Calculated properties

Calculations on Sr7Ni2Pd15 in P-3m1, No. 164 with DFT-PBEsol (remark: the magnetic order is undecided) yield a total magnetic moment per atom of 0.00 μ_B/atom.
With DFT-r2SCAN, we obtain for FeCoPt2 in I4/mmm a shear elastic modulus of 95 GPa and an elastic modulus of 250 GPa.
With r²SCAN+U, we obtain for AgMo(PO4)F2 in P212121, No. 19 a largest local moment of 1.08 μB, a Js of 0.19 T and an E(lowest non-FM order) − E(FM) of 2 meV per magnetic atom.
Calculations on PdCu2Bi in P3, No. 143 with r²SCAN+rVV10 yield an E_form of -0.13 eV/atom.
With r²SCAN+U, we obtain for ordered CrBr1.5Cl1.5 in R32, No. 155 an atomic volume of 23.9 A^3/atom.
With DFT-r2SCAN, we obtain for Ti3VC4 in Cmmm, No. 65 a shear elastic modulus of 207 GPa and an elastic modulus of 498 GPa.
With DFT-r2SCAN, we obtain for Ag2HfGeO5 in C2/m, No. 12 (spin polarisation off) a mass density of 7.47 g cm⁻³ and a cohesive energy per atom of 5.23 eV/atom.
Calculations on Mg2SnMoSe6 in P1 with r²SCAN+rVV10 yield an E_form of -0.89 eV/atom.
With DFT-HSE06, we obtain for Ca5Fe6O14 in Cmc21, No. 36 a calculated band gap of 3.96 eV.
Calculations on Mn4RhSiB2 in I4/mcm, No. 140 with DFT-r2SCAN yield a mass density of 6.90 g cm⁻³, a signed distance to the hull of all other phases (positive above) of 120 meV atom⁻¹, a cohesive energy per atom of 4.82 eV/atom and a total density of states (TDOS) at EF of 0.37 per eV per atom.
Calculations on BiNbO3 in F-43m with r²SCAN+rVV10 yield an atomic volume of 15.1 A^3/atom.
Calculations on Ca9C2Sb2Te in P-3m1 with DFT-r2SCAN yield an E_form of -0.72 eV/atom.
With r²SCAN+U, we obtain for Li2Zn6MnFeO8(CO3)2 in P1, No. 1 an E_form of -1.78 eV/atom.
Calculations on AgMnFeO4 in P2/c with r²SCANh yield an E_form of -1.48 eV/atom.
Calculations on zirconia in C2/c, No. 15 with DFT-r2SCAN yield an E_form of -3.58 eV/atom. Experiment gives ZrO2 (monoclinic, P21/c) a formation enthalpy of -261.5 kcal/mol (298 K).
Calculations on TaSiO4 in P1, No. 1 with DFT-r2SCAN yield a calculated band gap of 1.40 eV.
With DFT-r2SCAN, we obtain for a (1 3 1) slab of Tc2MnB in Cmcm, No. 63 a surface energy γ of 2.82 J m⁻².
With r²SCAN+rVV10, we obtain for YbYI5 in P21/c an E_form of -1.61 eV/atom.
With r²SCAN+U, we obtain for MnCrNbO6 in P42nm, No. 102 a shear elastic modulus of 115 GPa and an elastic modulus of 295 GPa.
Calculations on a (01-11) slab of LaMn2N2 in P-3m1, No. 164 with DFT-r2SCAN yield a surface energy γ of 1.01 J m⁻².
With DFT-r2SCAN, we obtain for YPt2In in Fm-3m, No. 225 a shear elastic modulus of 22 GPa and an elastic modulus of 63 GPa.
With r²SCAN+rVV10, we obtain for the (132) surface of Sc3Co4Pd2In2Sn in Immm a surface energy γ of 1.75 J m⁻².
Calculations on Pd6C in C2/m, No. 12 with DFT-r2SCAN yield an E_form of 0.04 eV/atom.
Calculations on TiMo2N4 in Pnnm with DFT-HSE06 yield a calculated band gap of 0.00 eV.
With DFT-HSE06, we obtain for PX-phase lead titanate a calculated band gap of 3.45 eV.
With DFT-r2SCAN, we obtain for FeNi3 in P63/mmc a shear elastic modulus of 99 GPa and an elastic modulus of 256 GPa.
Calculations on W4Sb2Se11 in P1, No. 1 with optB86b-vdW yield an E_form of -0.41 eV/atom.
Calculations on Sc(BrO3)(SeO4) in P3, No. 143 with DFT-r2SCAN yield a mass density of 3.22 g cm⁻³ and a cohesive energy per atom of 3.92 eV/atom.
Calculations on ScHfSi in Amm2, No. 38 with DFT-r2SCAN yield an atomic volume of 20.1 A^3/atom.
With r²SCAN+rVV10, we obtain for MnRu2Se5 in R3m, No. 160 an atomic volume of 21.2 A^3/atom.
Calculations on Mo5P3 in I4/mcm, No. 140 with r²SCAN+rVV10 yield an atomic volume of 13.8 A^3/atom.
Calculations on indium(III) selenide in P21/m, No. 11 (spin polarisation off) with r²SCAN+rVV10 yield a mass density of 5.53 g cm⁻³ and a cohesive energy per atom of 3.34 eV/atom. In experiments on In2Se3 (phase not stated), the density is 5.7 g/cm³ and the cohesive energy is 3.05 eV per atom (heats of formation).